DFT results

When the (100) surface of ordered ZnSn<sub>0.5</sub>Ge<sub>0.5</sub>As<sub>2</sub> in I-4, #82 (11.5-Å-thick slab) is calculated with SevenNet-0 (machine-learned potential), the E<sub>surf</sub> is 0.53 J m-2.

When Li<sub>2</sub>CaZrAs<sub>4</sub> in P4mm, #99 is calculated with LDA, the density of states N(E) averaged over approximately E<sub>F</sub> ± 0.4 eV is 0.265 states/eV per atom.

When the point defect Va<sub>Al</sub><sup>×</sup> (site 5 of 6) in Al<sub>6</sub>BP<sub>7</sub> in R3m, #160 (56-site supercell) is calculated with GGA-PBEsol (remark: doubtful), the net μ<sub>spin</sub> per cell is 1.087 μB.

We ran r²SCAN on the (111) surface of Rb<sub>2</sub>NbCl<sub>6</sub> in Fm-3m, #225 (11.5-Å-thick slab) and found that its mean NN distance is 2.653 Å, its extent of the slab's atomic coordinates along the surface normal is 8.613 Å and its shortest interatomic contact is 2.410 Å.

When Rh3Ni4 in I4/mmm is calculated with GGA-PBEsol (remark: without LO-TO splitting), the maximum zone-center phonon frequency (no LO-TO splitting) is 268 cm^-1.

When a 2D form of Ti<sub>2</sub>MnTe<sub>6</sub> is calculated with HISS, the density of states N(E) averaged over approximately E<sub>F</sub> ± 0.4 eV is 0.206 states/eV per atom, the spin polarization around the Fermi energy is 49.40 % and the max. atomic spin moment m<sub>s</sub> is 4.309 μB.

When orthorhombic iron tetraboride is calculated with r²SCAN, the density of states N(E) averaged over approximately E<sub>F</sub> ± 0.4 eV is 0.332 states/eV per atom.

When the point defect Sb<sub>Bi</sub> (9-fold site) in Sr<sub>5</sub>Bi<sub>3</sub>O in Fmmm, #69 (on 1 of 12 sublattice sites) is calculated with HSEsol (remark: doubtful: the cells may differ in a second way, such as a distortion that only some of them made, so their differences needn't come from the stated change), the density of states N(E) averaged over approximately E<sub>F</sub> ± 0.4 eV is 0.166 states/eV per atom.